First-principles data

diamond-cubic Ge in Fd-3m, vacancy of Ge next to interstitial F, at the measured lattice, charge 0, spin 1/2, about Cs symmetry, nucleus: Ge with 3 Ge at 2.46 to 2.57 Å and 1 F at 2.82 Å, 3.75 Å from the atom with the most spin, mean of 2 alike by HSE06 (remark: sensitive to the k-mesh; rough, as it's sensitive to the k-mesh; the isotropic part lacks core polarization) → germanium-73 hyperfine tensor eigenvalue closest to zero -19.6 MHz, principal HFCC A(⁷³Ge), intermediate in magnitude -20.6 MHz, germanium-73 hyperfine interaction along the principal axis of strongest coupling -21.5 MHz
zinc-blende Si₀.₅Ge₀.₅ in F4̄3m, no. 216, Mn dopant on a Si site, an ordered alloy, charge 0, spin 3/2, about C3v symmetry, nucleus: Ge with 4 Si at 2.40 to 2.41 Å, 6.05 Å from the atom with the most spin, mean of 6 alike by HSE06 (remark: may be spin-contaminated; sensitive to the k-mesh; the isotropic part lacks core polarization) → germanium-73 hyperfine tensor eigenvalue closest to zero 0.16 MHz, principal HFCC A(⁷³Ge), intermediate in magnitude 0.19 MHz, germanium-73 hyperfine interaction along the principal axis of strongest coupling 1.79 MHz